Q: What does r2SCAN meta-GGA give for Eu-123 (Ba2EuCu3O7)?
A: The largest atomic moment is 6.02 μB, the magnetisation is 0.00 T, the size of the spin polarisation at Fermi level is 0.0 % and the lead of parallel spins over the best other order is -54 meV per magnetic atom.